Calculations on CO₂ (carbon dioxide) (R-3m, #166) (pressure: 1.5 GPa) with mTASK yield a median energy of the optical transitions of 11.55 eV.
With r2SCAN meta-GGA, we obtain for ZnPd₃O₆ (Cmmm, #65) (uniaxial strain ε = -1% along [010]) a median energy of the optical transitions of 2.697 eV, an energy relative to the unstrained cell of 0.978 meV/atom and a uniaxial stress, positive in tension of -2.580 GPa.
With r2SCAN+D3(BJ), we obtain for ZnTe (zinc telluride) (P4₂/mnm, #136) (strained +4.5% in shear between [110] and [001]) a median energy of the optical transitions of 4.788 eV, an energy relative to the unstrained cell of 3.762 meV/atom and a shear stress of 0.891 GPa.
With r2SCAN meta-GGA, we obtain for AuAgSiSSe₂ (P2₁, #4) (remark: doubtful: the cells may differ in a second way, such as a distortion that only some of them made, so their differences needn't come from the stated change) a median energy of the optical transitions of 5.189 eV.